Q: What does PBEsol+U give for manganous oxide [R-3m] (-1.2% biaxial strain in the (0001) plane)?
A: The largest spin moment on one atom is 4.424 μB.
Measurements on unstrained MnO (NaCl type, rhombohedrally distorted, R-3m) find an ordered moment of 4.7 μB (for Mn).

Q: What does HSE give for TlFeCl6 (thallium iron chloride) [R-3]?
A: The largest spin moment on one atom is 4.083 μB.

Task: estimate the r²SCAN result for MnRuPt6 intermetallic [Fm-3m].
Answer: largest spin moment on one atom 4.146 μB

Q: What does r2SCAN+rVV10 give for C8H12Cl4N4O2V2 [P-1] (at 2 GPa)?
A: The largest spin moment on one atom is 0.729 μB.

Task: estimate the HSE result for BaVF6 (barium vanadium fluoride) [R-3].
Answer: largest spin moment on one atom 0.955 μB

Task: estimate the r²SCAN result for Ni2Au2TeO6 [C2/m] (remark: not the ground state).
Answer: largest spin moment on one atom 1.629 μB

Q: What does AK13 give for CuBa2Si2O7 [P-421m] (at 4 GPa)?
A: The largest spin moment on one atom is 0.684 μB.

Q: What does PBEsol+U+SOC give for Pu2O2Te [P-3m1]?
A: The largest spin moment on one atom is 4.719 μB and the largest orbital moment on one atom, in size is 3.482 μB.

Task: estimate the rVV10 result for beta-O [R-3m] (+2% biaxial strain in the (0001) plane).
Answer: largest spin moment on one atom 0.646 μB, energy relative to the unstrained cell 0.412 meV/atom and mean in-plane stress, positive in tension 0.173 GPa

Q: What does optB88-vdW give for SrVF6 (strontium vanadium fluoride) [R-3m] (spins ferromagnetic)?
A: The largest spin moment on one atom is 0.904 μB.

Task: estimate the HSE result for MnNbSe3 (manganese niobium selenide) [P21/m].
Answer: largest spin moment on one atom 4.064 μB

Task: estimate the HSE result for CuZnGa2In2O8 [Pm] (+2% uniaxial strain along [010], other dimensions held).
Answer: largest spin moment on one atom 0.771 μB

Q: What does HLE17 give for MgV2O5 [Cmcm]?
A: The largest spin moment on one atom is 1.132 μB.

Task: estimate the GAM result for AgTlMnTe2 (silver thallium manganese telluride) [F222].
Answer: largest spin moment on one atom 4.165 μB

Q: What does TASK give for BaCo2Cl6 [P-31m]?
A: The largest spin moment on one atom is 2.615 μB.

Q: What does rev-vdW-DF2 give for neodymium tribromide [Cmcm]?
A: The largest spin moment on one atom is 2.906 μB.